First-principles data

DFT-r2SCAN predicts that AlB2-type TaB2 has a cell length a of 3.090 angstrom and a cell length c of 3.316 angstrom. As measured, it has a = 3.088 Å (AlB2 type, X-ray diffraction).
DFT-r2SCAN gives Ba substituting for Rb in RbKPb2As2 (P3m1) (1 in 4) a cell length a of 4.383 angstrom, a cell length c of 12.53 angstrom, a mean dopant-site bond length (CN = 3) of 3.166 angstrom and a change in average atomic volume of 0.790 %.
DFT-r2SCAN predicts that S substituting for As (site 2 of 5) in Ga4Al2As5Sb (P1) (1 in 10) has a cell length a of 4.092 angstrom, a unit-cell parameter b of 6.664 angstrom, a cell length c of 10.68 angstrom, a mean dopant-site bond length (CN = 4) of 2.510 angstrom and a change in average atomic volume of 0.173 %.
DFT-r2SCAN gives a Ti-on-Sn substitution in velikite (Cu2HgSnS4) (on 1 of 4 sublattice sites) a cell length a of 5.567 angstrom, a cell length c of 10.85 angstrom, a mean dopant-site bond length (CN = 4) of 2.305 angstrom and a change in average atomic volume of -1.462 %.
DFT-r2SCAN predicts that a Zn-on-Mg substitution in Mg2WPd9 intermetallic (P4/mmm, #123) (on 1 of 8 sublattice sites) has a cell length a of 3.900 angstrom, a cell length c of 11.87 angstrom, a mean dopant-site bond length (CN = 12) of 2.773 angstrom and a change in average atomic volume of -0.335 %.
DFT-r2SCAN gives HfNi4 intermetallic (I4/m, #87) a cell length a of 5.797 angstrom, a cell length c of 3.655 angstrom, a ρ of 11.17 g/cc, an average distance from each atom to its closest neighbor of 2.450 angstrom and a mean separation ⟨d⟩ between hafnium and its 12 closest neighbors of 2.623 angstrom.
DFT-r2SCAN gives scandium platinum silicide (ScPt2Si) (Cmcm, #63) a cell length a of 3.707 angstrom, a unit-cell parameter b of 9.826 angstrom, a cell length c of 6.971 angstrom, a ρ of 12.12 g/cc, an average distance from each atom to its closest neighbor of 2.515 angstrom and a mean separation ⟨d⟩ between silicon and its 9 closest neighbors of 2.590 angstrom.
DFT-r2SCAN gives a Sn-on-Ga substitution in BaMgGa intermetallic (P4/nmm, #129) (on 1 of 8 sublattice sites) a cell length a of 4.795 angstrom, a cell length c of 8.071 angstrom, a mean dopant-site bond length (CN = 4) of 2.978 angstrom and a change in average atomic volume of 1.283 %.
DFT-r2SCAN predicts that a Ta-on-vanadium substitution (site 1 of 3) in titanium vanadium oxide (TiV3O8) (P1, #1) (on 1 of 9 sublattice sites) has a cell length a of 3.723 angstrom, a unit-cell parameter b of 6.331 angstrom, a cell length c of 6.488 angstrom, a mean dopant-site bond length (CN = 6) of 1.984 angstrom and a change in average atomic volume of 2.146 %.
DFT-PBEsol gives Ni substituting for Al (12-fold site) in NpAl4 (C2/c) (1 in 24) (remark: not the ground state) a cell length a of 7.457 angstrom, a unit-cell parameter b of 13.62 angstrom, a cell length c of 4.398 angstrom, a mean dopant-site bond length (CN = 12) of 2.945 angstrom and a change in average atomic volume of -1.125 %.
DFT-r2SCAN gives a Ge-on-N substitution (4-fold site) in low-pressure Mg3BN3 (on 1 of 18 sublattice sites) a cell length a of 3.568 angstrom, a cell length c of 16.33 angstrom, an average distance from the dopant site to its nearest neighbor of 1.888 angstrom and a change in average atomic volume of 4.333 %.
DFT-r2SCAN gives a Sn-on-Ni substitution in ilmenite NiTiO3 (doped with 25% tin) (remark: not the ground state) a cell length a of 5.120 angstrom, a cell length c of 14.06 angstrom, a mean dopant-site bond length (CN = 6) of 2.360 angstrom and a change in average atomic volume of 6.392 %.
r2SCAN+D3(BJ) gives a Br-on-Te substitution (site 2 of 2) in ordered W0.5Mo0.5SeTe (P-3m1, #164) (on 1 of 16 sublattice sites) a cell length a of 3.399 angstrom, a cell length c of 27.31 angstrom, a mean dopant-site bond length (CN = 3) of 2.608 angstrom and a change in average atomic volume of -0.292 %.
DFT-r2SCAN gives Pb substituting for Sn in Fe3SnC (Pm-3m) (1 in 8) a cell length a of 3.912 angstrom and a change in average atomic volume of 9.672 %.
DFT-r2SCAN gives a K-on-Ba substitution in Ba2PdO2F2 (I4/mmm, #139) (on 1 of 10 sublattice sites) a cell length a of 4.127 angstrom, a cell length c of 14.16 angstrom, a mean dopant-site bond length (CN = 8) of 2.826 angstrom and a change in average atomic volume of -0.503 %.
DFT-r2SCAN predicts that a Re-on-Ge substitution in lithium niobate-type ZnGeO3 (on 1 of 8 sublattice sites) has a cell length a of 5.042 angstrom, a cell length c of 13.17 angstrom, a mean dopant-site bond length (CN = 6) of 2.012 angstrom and a change in average atomic volume of 1.957 %.
DFT-r2SCAN gives ordered Mg0.5Cd0.5S0.75Te0.25 (Cmmm, #65) a cell length a of 7.841 angstrom, a unit-cell parameter b of 11.08 angstrom and a cell length c of 3.916 angstrom.
DFT-r2SCAN predicts that In4P3As (Pm) has a cell length a of 7.284 angstrom, a unit-cell parameter b of 4.204 angstrom and a cell length c of 13.80 angstrom.
DFT-HSE06 predicts that sodium lithium telluride (NaLiTe) (P4/nmm, #129) has a cell length a of 4.513 angstrom, a cell length c of 7.323 angstrom, a ρ of 3.508 g/cc, an average distance from each atom to its closest neighbor of 2.913 angstrom and a minimum atomic pair distance r_min of 2.794 angstrom.
DFT-r2SCAN gives a Sn-on-Si substitution in 2H-SiC (P6_3mc, #186) (on 1 of 24 sublattice sites) a cell length a of 3.094 angstrom, a cell length c of 5.081 angstrom, a mean dopant-site bond length (CN = 4) of 2.097 angstrom and a change in average atomic volume of 1.978 %.
r2SCAN+D3(BJ) predicts that 1T-TaS2 has a cell length a of 3.362 angstrom and a cell length c of 5.920 angstrom. Experimentally, it has a = 3.36, c = 5.9 Å (octahedral coordination).
DFT-r2SCAN predicts that a P-on-O substitution (next to 1 Ag and 3 Ga) in ordered AgIn0.5Ga0.5O2 (P-3m1, #164) (on 1 of 16 sublattice sites) has a cell length a of 3.172 angstrom, a cell length c of 12.80 angstrom, a mean dopant-site bond length (CN = 4) of 2.317 angstrom and a change in average atomic volume of 4.135 %.
DFT-r2SCAN predicts that a Sn-on-Ge substitution in barium magnesium germanide (Ba2Mg6Ge3) (P31m, #157) (on 1 of 9 sublattice sites) has a cell length a of 8.539 angstrom, a cell length c of 4.653 angstrom, a mean dopant-site bond length (CN = 5) of 2.917 angstrom and a change in average atomic volume of 1.489 %.
DFT-PBEsol predicts that RhPtNiAl3 intermetallic (P4mm, #99) has a cell length a of 2.925 angstrom and a cell length c of 9.170 angstrom.